Calculated properties

formula; symmetry; method; ΔH_f [eV atom⁻¹]
Ge1 O6 Sn1 Ti1; P312, #149; optB88-vdW; -2.31
Al1 Mo1 Ni2; P4/mmm, #123; RPA@r2SCAN; -0.25